Q: What does PET-OMat-S (machine-learned potential) give for Ga at the Al position in monoclinic Sr<sub>3</sub>Al<sub>2</sub>As<sub>4</sub> (C2/c, no. 15) (1 in 8)?
A: The substitutional energy is 0.4 eV.

Q: What does PET-MAD-S 1.6 (machine-learned potential) give for Bi at the Sb position (next to 2 Sb and 4 Sn) in orthorhombic SnSb<sub>3</sub> (Pmm2, no. 25) (1 in 24)?
A: The substitutional energy is 0.1 eV.

Task: estimate the BEEF-vdW result for Ag substituting for Ir in La2Ir2Ni (C2/m) (1 in 12) (remark: doubtful: it includes the strain energy of another functional's geometry).
Answer: substitutional energy 1.1 eV

Task: estimate the r²SCAN result for Ru at the Ir position in rutile IrO<sub>2</sub> (1 in 8) (remark: doubtful).
Answer: substitutional energy -1.0 eV